the aqueous cleavage of the Si-F bond of Si(OSiH3)(OH)2-F (a cluster model of fluorinated SiO2) by water, 3 further explicit waters, in pure water, associative path by ωB97M-V/SMD//B3LYP-D4 (remark: this method missed its lab check) => Gibbs energy of the product complex relative to the separated reactants (25 °C) 29.8 kJ/mol
aqueous cleavage of the Hf-O bond of Hf(OH)3-OZr(OH)3 (a cluster model of doped or mixed HfO2) by HF with H3O⁺, 3 further explicit waters, etchant at 1 mol/L, its parts already together, a path on which the metal first binds the new group by ωB97M-V/C-PCM//B3LYP-D4 (remark: this method missed its lab check; includes the metal's uptake of water; the metal may hold too few waters; forms with a further bridge, which can be much lower, were left out) => Gibbs energy of the product complex relative to the separated reactants (25 °C) -232.7 kJ/mol
the aqueous cleavage of the Si-N bond of SiCl(OH)2-NHSiH3 (a cluster model of nitride with leftover Cl) by acid hydrolysis with H3O⁺, 3 further explicit waters, etchant at 1 mol/L, associative path by r²SCAN-D4/SMD//B3LYP-D4 (remark: this method missed its lab check) => Gibbs energy of the product complex relative to the separated reactants (25 °C) -29.4 kJ/mol
the aqueous cleavage of the Ti-N bond of Ti(OH)3-NHTi(OH)3 (a cluster model of the oxidised surface of a nitride of Ti) by HO2⁻ (keeping its O-O bond), 3 further explicit waters, etchant at 1 mol/L, a path on which the metal first binds the new group by ωB97M-V/C-PCM//B3LYP-D4 (remark: this method missed its lab check; includes the metal's uptake of water; the metal may hold too few waters; forms with a further bridge, which can be much lower, were left out) => Gibbs energy of the product complex relative to the separated reactants (25 °C) -148.0 kJ/mol
Zr-O bond breaking by aqueous HF/H3O⁺ etchant in the Zr(OH)3-OSi(OH)3 cluster model of Zr silicate, 3 further explicit waters, etchant at 1 mol/L, its parts already together, a path on which the metal first binds the new group by r²SCAN-D4/SMD//B3LYP-D4 (remark: this method missed its lab check; includes the metal's uptake of water; the metal may hold too few waters; forms with a further bridge, which can be much lower, were left out) => Gibbs energy of the product complex relative to the separated reactants (25 °C) -78.3 kJ/mol
cleavage of the Ti–O bond by HF in water for the Ti(OH)2F-OTi(OH)3 cluster model of TiO2, 3 further explicit waters, etchant at 1 mol/L, a path on which the metal first binds the new group by ωB97M-V/C-PCM//B3LYP-D4 (remark: this method missed its lab check; includes the metal's uptake of water; the metal may hold too few waters; forms with a further bridge, which can be much lower, were left out) => Gibbs energy of the product complex relative to the separated reactants (25 °C) -8.2 kJ/mol
the aqueous cleavage of the Si-Si bond of SiH2(OH)-SiH2BH3⁻ (a cluster model of boron-doped silicon) by OH⁻, 3 further explicit waters, etchant at 1 mol/L, associative path by PBE0-D3(BJ)/SMD//B3LYP-D4 (remark: this method missed its lab check; continuum solvation is poor at so high a charge) => Gibbs energy of the product complex relative to the separated reactants (25 °C) -88.9 kJ/mol
the aqueous cleavage of the Si-Si bond of Si(OH)3-SiH2OH (a cluster model of silicon) by water, 3 further explicit waters, in pure water, associative path by ωB97M-V/C-PCM//B3LYP-D4 (remark: this method missed its lab check) => Gibbs energy of the product complex relative to the separated reactants (25 °C) -118.5 kJ/mol
oxidation of the Ga–P bond in the GaP cluster model GaCl2(H2O)-PH2 by H2O2 in aqueous solution, 3 further explicit waters, etchant at 1 mol/L, multistep oxidation by ωB97M-V/C-PCM//B3LYP-D4 (remark: this method missed its lab check; includes the metal's uptake of water; the metal may hold too few waters) => Gibbs energy of the product complex relative to the separated reactants (25 °C) -341.8 kJ/mol
the aqueous cleavage of the Si-Sb bond of SiH2(OH)-SbH2 (a cluster model of antimony-doped silicon) by F⁻, 3 further explicit waters, etchant at 1 mol/L, associative path by ωB97M-V/SMD//B3LYP-D4 (remark: this method missed its lab check) => Gibbs energy of the product complex relative to the separated reactants (25 °C) -38.1 kJ/mol
aqueous cleavage of the Ge-O bond of Ge(OH)2F-OSiH3 (a cluster model of SiGe's oxide) by H2O2 (keeping its O-O bond), 3 further explicit waters, etchant at 1 mol/L, associative path by PBE0-D3(BJ)/SMD//B3LYP-D4 (remark: this method missed its lab check) => Gibbs energy of the product complex relative to the separated reactants (25 °C) 35.8 kJ/mol
the aqueous cleavage of the Si-O bond of Si(OSiH3)F2-OSiH3 (a cluster model of SiO2) by water (helped by H2SO4), 3 further explicit waters, etchant at 1 mol/L, its parts already together, associative path by r²SCAN-D4/SMD//B3LYP-D4 (remark: this method missed its lab check) => Gibbs energy of the product complex relative to the separated reactants (25 °C) 42.6 kJ/mol
aqueous cleavage of the Si-O bond of Si(OH)3-OCH3 (a cluster model of deposited SiO2) by water, 3 further explicit waters, in pure water, associative path by r²SCAN-D4/SMD//B3LYP-D4 (remark: this method missed its lab check) => Gibbs energy of the product complex relative to the separated reactants (25 °C) 3.0 kJ/mol
acid hydrolysis of the Si–C bond in Si(OH)3-CH2SiH3 (a cluster model of SiC or SiCO) by H3O⁺ in aqueous solution, 3 further explicit waters, etchant at 1 mol/L, dissociative path by LC-ωPBE-D3(BJ)/SMD//B3LYP-D4 (remark: this method missed its lab check; probably too high, as the hydronium must stay beside the bond) => Gibbs energy of the product complex relative to the separated reactants (25 °C) -30.6 kJ/mol
the aqueous cleavage of the Si-O bond of Si(OSiH3)3-OH (a cluster model of SiO2) by HF2⁻, 3 further explicit waters, etchant at 1 mol/L, associative path by DLPNO-CCSD(T)/CBS//B3LYP-D4 plus ωB97M-V/SMD solvation (remark: this method missed its lab check) => Gibbs energy of the product complex relative to the separated reactants (25 °C) 1.6 kJ/mol
aqueous cleavage of the Ti-N bond of Ti(OH)3-NHTi(OH)3 (a cluster model of the oxidised surface of a nitride of Ti) by HF2⁻ with NH4⁺, 3 further explicit waters, etchant at 1 mol/L, its parts already together, a path on which the metal first binds the new group by PBE0-D3(BJ)/SMD//B3LYP-D4 (remark: this method missed its lab check; includes the metal's uptake of water; the metal may hold too few waters; forms with a further bridge, which can be much lower, were left out) => Gibbs energy of the product complex relative to the separated reactants (25 °C) -105.3 kJ/mol